HSE06 run on N on O's site in amorphous InGaZnO4 (cooled at 3 K/ps), at an O site originally bonded to Zn at 1.99 Å, In at 2.03 Å, In at 2.05 Å, Fermi level at the conduction band minimum, against ½N2 and ½O2 (remark: a learned potential made the glass; not checked against measurements, and a related check on crystals missed; one site in one model) finished: defect formation energy, q = +1 = 5.76 eV, defect formation energy, q = -1 = 3.80 eV